Calculated properties

Formula & Functional & Remark & per-path rate constant for interlayer hopping down the step at 25 °C [s⁻¹] & per-path rate constant for interlayer hopping down the step at 100 °C [s⁻¹] & per-path rate constant for interlayer hopping down the step at 250 °C [s⁻¹] & per-path rate constant for interlayer hopping down the step at 400 °C [s⁻¹] \\
\hline
Ag/Pt(111) (single adatom, B step, triangular microfacet) & transition-state theory on PBEsol & the same calculation in r2SCAN+rVV10 missed its lab check on barriers & 1.1e+06 & 1.9e+07 & 5e+08 & 3.1e+09 \\